First-principles data

| Crystal | Functional | Remark | Result |
|---|---|---|---|
| film of P4/mbm Hf₃Si₂(111) on R-3m RbTbS₂(10-11) | r²SCAN+rVV10 | this method failed a lab check: work of separation | work of separation W_sep 1.38 J/m2 |
| ML WSe₂ contacted by Cu₃Au(111) | r²SCAN+rVV10 | - | Wad (unrelaxed) 0.592 J/m2; interlayer distance 2.845 Å; contact work function 5.206 eV; vacuum level shift on adding the 2D layer -0.980 eV |
| P2₁ Te₂O₅(10-1) covered by P4/mmm TiAl(101) | r²SCAN+rVV10 with HSE06 band edges | this method failed a lab check: a barrier's change between two metals on one substrate | Schottky barrier height for electrons 1.12 eV; Schottky barrier height for holes 2.21 eV |
| a-ZrO₂ with a CrPd metal gate | r²SCAN | a learned potential made the glass | work function of the metal surface exposed by separating the interface 4.298 eV; W_sep (unrelaxed) 1.996 J/m2 |